First-principles data

Formula; Space group; System; Theory; Remark; Result
marcasite iron ditelluride; Pnnm; (010) face, film 12.3 angstroms in thickness; PBEsol; doubtful; "mean nearest-neighbor separation 2.472 Å; extent of the slab's atomic coordinates along the surface normal 11.16 Å; shortest interatomic contact 2.392 Å"
CdSiNSb; P3m1; (11-20) face, film 9.8 angstroms in thickness; r2SCAN; -; "mean nearest-neighbor separation 2.030 Å; extent of the slab's atomic coordinates along the surface normal 8.695 Å; shortest interatomic contact 1.626 Å"
vanadium tungsten silicide (VW2Si6); Fmmm; (001) face, film 20.4 angstroms in thickness; PBE; -; "mean nearest-neighbor separation 2.560 Å; extent of the slab's atomic coordinates along the surface normal 18.20 Å; shortest interatomic contact 2.497 Å"
Ta2WMo2 intermetallic; Fmmm; (010) face, film 6.9 angstroms in thickness; r2SCAN; -; "mean nearest-neighbor separation 2.721 Å; extent of the slab's atomic coordinates along the surface normal 4.661 Å; shortest interatomic contact 2.677 Å"
Cd5Se2Te3; Cm; (010) surface, 6.9 Å film; PBE; -; "mean nearest-neighbor separation 2.700 Å; extent of the slab's atomic coordinates along the surface normal 5.067 Å; shortest interatomic contact 2.620 Å"
Heusler FeCo2Ge; Fm-3m; (110) face, film 6.1 angstroms in thickness; PBE; -; "mean nearest-neighbor separation 2.429 Å; extent of the slab's atomic coordinates along the surface normal 4.311 Å; shortest interatomic contact 2.389 Å"
tantalum tungsten selenide (TaWSe4); C2/m; 2D form, layer count 3; PBE+D3(BJ); -; "mean nearest-neighbor separation 2.553 Å; thickness t measured between outermost atomic centres 16.10 Å; average interlayer spacing 6.330 Å"
orthorhombic chromium vanadate; Cmcm; (110) face, film 4.6 angstroms in thickness; PBE; -; "mean nearest-neighbor separation 1.803 Å; extent of the slab's atomic coordinates along the surface normal 2.174 Å; shortest interatomic contact 1.725 Å"
Bi2SbGaTe6; Cm; 2D form, layer number N = 1; rev-vdW-DF2; -; "mean nearest-neighbor separation 2.928 Å; thickness t measured between outermost atomic centres 7.662 Å; lattice parameter a 4.242 Å; b 7.431 Å"
HfSTe; P3m1; sheet, 4 layers; PBE+D3(BJ); -; "mean nearest-neighbor separation 2.648 Å; thickness t measured between outermost atomic centres 22.00 Å; average interlayer spacing 6.256 Å"
hafnium vanadium nickel silicide (HfVNiSi2); I-4m2; (100) face, film 3.7 angstroms in thickness; PBEsol; -; "mean nearest-neighbor separation 2.396 Å; extent of the slab's atomic coordinates along the surface normal 3.200 Å; shortest interatomic contact 2.271 Å"
α-quartz silica; P3_221; (0001) face, film 9.1 angstroms in thickness; PBEsol; -; "mean nearest-neighbor separation 1.593 Å; extent of the slab's atomic coordinates along the surface normal 8.165 Å; shortest interatomic contact 1.520 Å"
antifluorite magnesium germanide; -; (111) face, film 7.3 angstroms in thickness; r2SCAN; -; "mean nearest-neighbor separation 2.714 Å; extent of the slab's atomic coordinates along the surface normal 5.134 Å; shortest interatomic contact 2.677 Å"
antimony trisulfide; R-3m; 2D form, layer number N = 1; r2SCAN+D3(BJ); -; "mean nearest-neighbor separation 2.701 Å; thickness t measured between outermost atomic centres 6.490 Å; lattice parameter a 3.873 Å"
titanium platinum silicide (TiPtSi2); Pmc2_1; (010) face, film 4.7 angstroms in thickness; PBE; -; "mean nearest-neighbor separation 2.466 Å; extent of the slab's atomic coordinates along the surface normal 3.809 Å; shortest interatomic contact 2.360 Å"
indium gallium sulfide (InGaS3); R32; (10-10) face, film 3.7 angstroms in thickness; PBEsol; -; "mean nearest-neighbor separation 2.359 Å; extent of the slab's atomic coordinates along the surface normal 2.801 Å; shortest interatomic contact 2.273 Å"
ZnP2; P41212; (001) surface, 13.8 Å film; PBEsol; -; "mean nearest-neighbor separation 2.223 Å; extent of the slab's atomic coordinates along the surface normal 11.98 Å; shortest interatomic contact 2.171 Å"
Mo3Ge2Si4; C2/m; (001) face, film 18.6 angstroms in thickness; PBE; -; "mean nearest-neighbor separation 2.590 Å; extent of the slab's atomic coordinates along the surface normal 16.82 Å; shortest interatomic contact 2.509 Å"
monoclinic zirconia; -; (001) face, film 8.0 angstroms in thickness; PBE; -; "mean nearest-neighbor separation 2.007 Å; extent of the slab's atomic coordinates along the surface normal 7.312 Å; shortest interatomic contact 1.979 Å"
Cu2O; Pn-3m; (111) surface, 5.0 Å film; PBE; -; "mean nearest-neighbor separation 1.859 Å; extent of the slab's atomic coordinates along the surface normal 4.043 Å; shortest interatomic contact 1.837 Å"
silver bismuth sulfide; R-3m; (11-20) face, film 6.0 angstroms in thickness; PBEsol; -; "mean nearest-neighbor separation 2.635 Å; extent of the slab's atomic coordinates along the surface normal 4.011 Å; shortest interatomic contact 2.582 Å"
LiPd2Sn intermetallic; -; (110)-oriented slab, about 9 Å thick, with zinc in place of the outermost tin; PBE; -; "mean nearest-neighbor separation 2.624 Å; thickness t measured between outermost atomic centres 6.965 Å; shortest interatomic distance between a substituted site and the remainder of the film 2.636 Å"
wurtzite cadmium selenide; P6_3mc; (10-10) face, film 7.4 angstroms in thickness; PBEsol; -; "mean nearest-neighbor separation 2.566 Å; extent of the slab's atomic coordinates along the surface normal 5.516 Å; shortest interatomic contact 2.525 Å"
lutetium pyrosilicate; C2/m; (110) face, film 10.6 angstroms in thickness; PBEsol; -; "mean nearest-neighbor separation 1.737 Å; extent of the slab's atomic coordinates along the surface normal 9.575 Å; shortest interatomic contact 1.628 Å"
6R-tantalum diselenide; R3m; 2D form, layer count 4; PBE+D3(BJ); -; "mean nearest-neighbor separation 2.595 Å; thickness t measured between outermost atomic centres 21.89 Å; average interlayer spacing 6.178 Å"
titanium iridium silicide (TiIrSi2); P2_1/m; (010) face, film 8.0 angstroms in thickness; PBEsol; -; "mean nearest-neighbor separation 2.410 Å; extent of the slab's atomic coordinates along the surface normal 6.384 Å; shortest interatomic contact 2.315 Å"
alpha-tungsten diphosphide; -; (110) face, film 8.7 angstroms in thickness; PBEsol; -; "mean nearest-neighbor separation 2.365 Å; extent of the slab's atomic coordinates along the surface normal 7.794 Å; shortest interatomic contact 2.180 Å"
CuAlTe2; I-42d; (110) surface, 4.2 Å film; PBEsol; -; "mean nearest-neighbor separation 2.542 Å; extent of the slab's atomic coordinates along the surface normal 3.052 Å; shortest interatomic contact 2.489 Å"
chalcopyrite silver indium sulfide; I-42d; (110) face, film 8.4 angstroms in thickness; PBE; -; "mean nearest-neighbor separation 2.462 Å; extent of the slab's atomic coordinates along the surface normal 7.149 Å; shortest interatomic contact 2.387 Å"
rock-salt InSe; Fm-3m; (110) surface, 4.2 Å film; PBE; -; "mean nearest-neighbor separation 2.783 Å; extent of the slab's atomic coordinates along the surface normal 2.446 Å; shortest interatomic contact 2.783 Å"
corundum-type indium oxide; R-3c; (0001) face, film 9.8 angstroms in thickness; PBE; -; "mean nearest-neighbor separation 2.105 Å; extent of the slab's atomic coordinates along the surface normal 7.579 Å; shortest interatomic contact 2.012 Å"
ordered Hf0.25Zr0.5Ti0.25Se2; P2/m; 2D form, layer number N = 1; r2SCAN+D3(BJ); -; "mean nearest-neighbor separation 2.628 Å; thickness t measured between outermost atomic centres 3.191 Å; lattice parameter a 3.729 Å; b 12.90 Å"